Within PET-OMat-S (machine-learned potential), the NbY4N5(110) surface (I4) (15.8 Å film) is found to have a surface formation energy of 1.38 J/m². the stage-1 LiC6(10-10) surface (7.5 Å film) was studied in WC, where its electronic DOS in a window of about ±0.2 eV centered on the Fermi energy equals 0.303 states/eV per atom. Within DFT-PBEsol, the ZnRuLa(10-10) surface (P-62m) (6.0 Å film) is found to have a surface formation energy of 1.25 J/m². A neutral hafnium vacancy in Hf2Sc2N3 (P-1) (28-atom cell) was studied in DFT-r2SCAN, where its average outward breathing displacement of the defect's nearest neighbours equals 0.138 Å and its maximum atomic displacement in the host lattice equals 0.164 Å.